Simulation summary

Formula & Symmetry & System & Method & Result \\
\hline
monoclinic SrVO2(PO4) & P21/c, monoclinic & T/K = 300 & r²SCAN & frequency at 50% cumulative lattice thermal conductivity for 100 nm grains 63 1/cm; frequency at 90% cumulative lattice thermal conductivity for 100 nm grains 195 1/cm \\
monoclinic V2Cr2C3 & C2/m, monoclinic & - & r²SCAN & V RMS displacement per axis at 298 K 0.054 Å; Cr RMS displacement per axis at 298 K 0.059 Å; C RMS displacement per axis at 298 K 0.060 Å \\
pyrite-type MgTe2 & Pa-3, cubic & positive charge carriers (holes) & HSE06 + spin-orbit coupling & Seebeck coefficient S at T = 600 K and doping concentration 1e+18 cm⁻³ 673 μV K⁻¹; Seebeck coefficient S at T = 600 K and doping concentration 1e+19 cm⁻³ 475 μV K⁻¹; Seebeck coefficient S at T = 600 K and doping concentration 1e+20 cm⁻³ 278 μV K⁻¹; Seebeck coefficient S at T = 600 K and doping concentration 1e+21 cm⁻³ 93 μV K⁻¹ \\
27H-SiC & P3m1 & - & r²SCAN & C11 524 GPa; C12 110 GPa; C13 51.7 GPa; C33 576 GPa; C44 174 GPa; C14 -6.3 GPa \\